Computed values

When polar o-HfO2 with 3.12% of the cations replaced by Be and 1.56% of the O sites left vacant as compensation (cell and ions relaxed to zero stress, single Hf31BeO63 SQS cell, single-domain state, 1 along the long axis, 3 along P measured from the fluorite phase) is calculated with DFT-r2SCAN (remark: not checked against measurements), the elastic constant C44 is 91 GPa, the elastic constant C55 is 82 GPa and the elastic constant C66 is 124 GPa. We ran DFT-r2SCAN on polar orthorhombic (Pca21) Hf0.5Zr0.5O2 ((111) film at -2% biaxial strain, one quasi-random Hf16Zr16O64 cell, single domain, axis 1 the long one and 3 along the polarization as counted from fluorite) (remark: not checked against measurements) and found that its elastic constant C44 is 95 GPa, its elastic constant C55 is 99 GPa and its elastic constant C66 is 139 GPa. We ran DFT-r2SCAN on polar o-ZrO2 with 6.25% of the cations replaced by Lu and 1.56% of the O sites left vacant as compensation (Zr30Lu2O63 SQS (one configuration), (001) film, in-plane strain -2% biaxial, single domain, long axis labelled 1, polarization axis labelled 3 with its sense taken from the fluorite parent) (remark: not checked against measurements) and found that its elastic constant C44 is 83 GPa, its elastic constant C55 is 85 GPa and its elastic constant C66 is 126 GPa. When yttrium- and titanium-doped Pca2_1 Hf0.5Zr0.5O2 with the two dopants on 12.5% and 6.25% of the cation sites respectively and 3.12% of the O sites vacant for charge compensation (cell and ions relaxed to zero stress, single Hf13Zr13Y4Ti2O62 SQS cell, single-domain state, 1 along the long axis, 3 along P measured from the fluorite phase) is calculated with DFT-PBEsol (remark: not checked against measurements; the polar phase is strongly distorted), the elastic constant C44 is 69 GPa, the elastic constant C55 is 63 GPa and the elastic constant C66 is 83 GPa.